Simulation summary

transition-state theory on optB88-vdW//r2SCAN+rVV10 predicts that the reaction [C4H9S]* + Y(MeCp)3 → MeCp* + [C4H9S]Y(MeCp)2 (Y(MeCp)3 = tris(methylcyclopentadienyl)yttrium) at a full inhibitor layer of butanethiol (bound by BuSH → C4H9S* + ½ H2; 5.6 per nm²) on bare (100) face of TiN (1.78 nm² supercell, gas pressure 10 Pa) (remark: not checked against measurements; an inhibitor lifts off the surface, over an unknown barrier; from a constrained structure, not a true saddle; the reference layer relaxed to a lower form; with estimated vibrations) has a decadic logarithm of the reaction probability per incident molecule at 250 °C of -46.7.